Relaxed structures from a DFT study of the etch step CH3Cl(g) → CH3 (on 3 Ta) + Cl (on 3 Ta) (CH3Cl breaking its C-Cl bond) on bare θ-TaN(0001), ending in Ta

They can include metastable forms and reference structures, such as a clean host or a free molecule. Learned potentials proposed many of the starting structures, and made any amorphous part.

A slab (CClH3N36Ta48), relaxed in r2SCAN+rVV10 with the first 36 atoms held:
89
Lattice="10.1499 0 0 -5.0749 8.79 0 0 0 25" pbc="T T F"
Ta 0 0 6
Ta 5.075 0 6
Ta 2.537 1.465 6
Ta 7.612 1.465 6
Ta 0 2.93 6
Ta 5.075 2.93 6
Ta -2.537 4.395 6
Ta 2.537 4.395 6
Ta 0 5.86 6
Ta 5.075 5.86 6
Ta -2.537 7.325 6
Ta 2.537 7.325 6
N 3.383 0 7.44
N 8.458 0 7.44
N 0.846 1.465 7.44
N 5.921 1.465 7.44
N -1.692 2.93 7.44
N 3.383 2.93 7.44
N 0.846 4.395 7.44
N 5.921 4.395 7.44
N -1.692 5.86 7.44
N 3.383 5.86 7.44
N -4.229 7.325 7.44
N 0.846 7.325 7.44
Ta 0 0 8.88
Ta 5.075 0 8.88
Ta 2.537 1.465 8.88
Ta 7.612 1.465 8.88
Ta 0 2.93 8.88
Ta 5.075 2.93 8.88
Ta -2.537 4.395 8.88
Ta 2.537 4.395 8.88
Ta 0 5.86 8.88
Ta 5.075 5.86 8.88
Ta -2.537 7.325 8.88
Ta 2.537 7.325 8.88
N 3.383 0.001 10.321
N 8.458 -0.001 10.322
N 0.845 1.466 10.322
N 5.92 1.464 10.322
N -1.693 2.931 10.323
N 3.384 2.93 10.322
N 0.845 4.396 10.323
N 5.923 4.395 10.323
N -1.691 5.859 10.325
N 3.385 5.86 10.322
N -4.23 7.325 10.321
N 0.844 7.323 10.323
Ta 10.148 0.001 11.767
Ta 2.537 1.468 11.767
Ta 7.611 1.464 11.768
Ta -0.002 2.934 11.768
Ta 5.077 2.928 11.769
Ta -2.536 4.395 11.775
Ta 2.539 4.396 11.767
Ta -0.001 5.858 11.775
Ta 5.078 5.86 11.769
Ta -2.537 7.325 11.768
Ta 2.538 7.322 11.768
Ta -0.002 8.788 11.769
N 3.38 0.005 13.173
N 0.84 1.475 13.179
N 5.918 1.459 13.177
N 3.389 2.93 13.178
N 8.456 2.924 13.183
N 0.851 4.393 13.183
N 5.925 4.393 13.185
N -1.692 5.861 13.19
N 3.39 5.859 13.176
N -4.232 7.33 13.173
N 0.845 7.319 13.185
N 3.38 8.784 13.177
Ta 10.139 0.008 14.645
Ta 7.603 1.438 14.641
Ta 2.536 1.481 14.644
Ta 0.011 2.912 14.631
Ta 5.092 2.93 14.646
Ta 2.564 4.391 14.64
Ta 5.086 5.864 14.645
Ta 2.53 7.309 14.644
Ta -2.562 7.37 14.633
Ta -0.009 8.782 14.646
Ta 7.611 4.387 14.669
Ta 0.006 5.859 14.671
Cl -1.202 4.983 16.751
H 0.336 3.15 17.412
C -0.485 3.639 17.937
H -1.325 2.983 18.138
H -0.145 4.212 18.795

A slab (CClH3N36Ta48), relaxed in r2SCAN+rVV10 with the first 36 atoms held:
89
Lattice="10.1499 0 0 -5.0749 8.79 0 0 0 25" pbc="T T F"
Ta 0 0 6
Ta 5.075 0 6
Ta 2.537 1.465 6
Ta 7.612 1.465 6
Ta 0 2.93 6
Ta 5.075 2.93 6
Ta -2.537 4.395 6
Ta 2.537 4.395 6
Ta 0 5.86 6
Ta 5.075 5.86 6
Ta -2.537 7.325 6
Ta 2.537 7.325 6
N 3.383 0 7.44
N 8.458 0 7.44
N 0.846 1.465 7.44
N 5.921 1.465 7.44
N -1.692 2.93 7.44
N 3.383 2.93 7.44
N 0.846 4.395 7.44
N 5.921 4.395 7.44
N -1.692 5.86 7.44
N 3.383 5.86 7.44
N -4.229 7.325 7.44
N 0.846 7.325 7.44
Ta 0 0 8.88
Ta 5.075 0 8.88
Ta 2.537 1.465 8.88
Ta 7.612 1.465 8.88
Ta 0 2.93 8.88
Ta 5.075 2.93 8.88
Ta -2.537 4.395 8.88
Ta 2.537 4.395 8.88
Ta 0 5.86 8.88
Ta 5.075 5.86 8.88
Ta -2.537 7.325 8.88
Ta 2.537 7.325 8.88
N 3.383 -0.001 10.322
N 8.458 0.001 10.322
N 0.845 1.465 10.322
N 5.921 1.466 10.322
N -1.694 2.932 10.324
N 3.384 2.931 10.322
N 0.847 4.395 10.322
N 5.921 4.396 10.327
N -1.693 5.858 10.324
N 3.386 5.859 10.324
N 0.847 7.324 10.322
N 5.92 7.323 10.323
Ta -0.001 0 11.767
Ta 2.536 1.464 11.765
Ta 7.612 1.466 11.769
Ta 0 2.932 11.766
Ta 5.076 2.932 11.77
Ta 2.539 4.396 11.77
Ta 7.61 4.396 11.778
Ta 0 5.859 11.767
Ta 5.077 5.859 11.778
Ta -2.539 7.323 11.766
Ta 2.539 7.326 11.767
Ta 0 8.788 11.765
N 8.457 0.003 13.177
N 0.844 1.468 13.178
N 5.918 1.458 13.174
N -1.687 2.93 13.187
N 3.379 2.924 13.174
N 0.849 4.396 13.177
N 5.921 4.397 13.196
N -1.688 5.867 13.185
N 3.382 5.864 13.187
N -4.225 7.332 13.186
N 0.85 7.325 13.178
N -1.695 8.784 13.174
Ta 0.003 0.01 14.639
Ta 2.53 1.464 14.642
Ta 7.61 1.461 14.649
Ta -0.013 2.937 14.638
Ta 5.039 2.867 14.636
Ta 2.536 4.391 14.649
Ta 0.006 5.867 14.639
Ta -2.524 7.348 14.632
Ta 2.55 7.317 14.64
Ta 0.003 8.782 14.643
Ta -2.509 4.397 14.68
Ta 5.061 5.888 14.678
Cl 6.371 5.174 16.747
H 4.786 3.417 17.333
C 5.635 3.835 17.879
H 6.443 3.128 18.037
H 5.323 4.364 18.776

A slab (CClH3N36Ta48), relaxed in r2SCAN+rVV10 with the first 36 atoms held:
89
Lattice="10.1499 0 0 -5.0749 8.79 0 0 0 25" pbc="T T F"
Ta 0 0 6
Ta 5.075 0 6
Ta 2.537 1.465 6
Ta 7.612 1.465 6
Ta 0 2.93 6
Ta 5.075 2.93 6
Ta -2.537 4.395 6
Ta 2.537 4.395 6
Ta 0 5.86 6
Ta 5.075 5.86 6
Ta -2.537 7.325 6
Ta 2.537 7.325 6
N 3.383 0 7.44
N 8.458 0 7.44
N 0.846 1.465 7.44
N 5.921 1.465 7.44
N -1.692 2.93 7.44
N 3.383 2.93 7.44
N 0.846 4.395 7.44
N 5.921 4.395 7.44
N -1.692 5.86 7.44
N 3.383 5.86 7.44
N -4.229 7.325 7.44
N 0.846 7.325 7.44
Ta 0 0 8.88
Ta 5.075 0 8.88
Ta 2.537 1.465 8.88
Ta 7.612 1.465 8.88
Ta 0 2.93 8.88
Ta 5.075 2.93 8.88
Ta -2.537 4.395 8.88
Ta 2.537 4.395 8.88
Ta 0 5.86 8.88
Ta 5.075 5.86 8.88
Ta -2.537 7.325 8.88
Ta 2.537 7.325 8.88
N 3.384 0 10.322
N 8.458 0 10.322
N 0.846 1.466 10.322
N 5.921 1.465 10.322
N -1.693 2.932 10.325
N 3.384 2.931 10.322
N 0.845 4.395 10.322
N 5.924 4.395 10.324
N -1.693 5.857 10.325
N 3.383 5.86 10.322
N -4.229 7.325 10.322
N 0.845 7.324 10.322
Ta -0.001 0.001 11.766
Ta 2.538 1.466 11.766
Ta 7.611 1.467 11.77
Ta -0.001 2.932 11.77
Ta 5.078 2.93 11.77
Ta -2.537 4.394 11.779
Ta 2.539 4.395 11.768
Ta -0.002 5.857 11.77
Ta 5.076 5.86 11.769
Ta -2.539 7.324 11.769
Ta 2.537 7.325 11.766
Ta -0.001 8.789 11.767
N 3.382 -0.001 13.174
N 8.455 0.002 13.176
N 0.845 1.468 13.175
N 5.919 1.461 13.18
N -1.692 2.93 13.194
N 3.389 2.93 13.176
N 0.85 4.394 13.18
N 5.926 4.395 13.188
N -1.695 5.855 13.188
N 3.384 5.86 13.174
N -4.232 7.329 13.175
N 0.843 7.32 13.175
Ta -0.002 0.003 14.645
Ta 7.622 1.437 14.64
Ta 2.539 1.468 14.643
Ta 0.018 2.907 14.64
Ta 5.056 2.932 14.642
Ta 2.545 4.396 14.645
Ta 0.008 5.878 14.642
Ta 5.058 5.868 14.637
Ta -2.535 7.343 14.637
Ta 2.534 7.324 14.644
Ta -0.005 8.784 14.645
Ta -2.541 4.401 14.718
Cl -2.341 4.062 17.22
H 5.973 5.418 17.874
H -2.624 6.323 17.89
C 7.017 5.405 18.174
H 7.151 5.157 19.223
